Computed values

ωB97M-V with measured sublimation enthalpies gives the reaction Ru(C2H5)Cp(CO)2(g) + 7 O2(g) → Ru(s) + 7 CO2(g) + 2 CO(g) + 5 H2(g) (remark: this method missed its lab check) a heat of reaction at 298 K (ΔH) of -28.21 eV. ωB97M-V with measured sublimation enthalpies gives the reaction Mo(CH2CHCH2)Cp(CO)2(g) + 6 O3(g) → Mo(s) + 10 CO2(g) + 5 H2(g) (remark: this method missed its lab check) a heat of reaction at 298 K (ΔH) of -50.12 eV. ωB97M-V with measured sublimation enthalpies predicts that the reaction Rh(cod)Cp(g) + 1/4 CH3OH(g) → Rh(s) + cod(g) + CpH(g) + 1/4 CO(g) (cod: 1,5-cyclooctadiene) (remark: this method missed its lab check) has a heat of reaction at 298 K (ΔH) of 0.05 eV.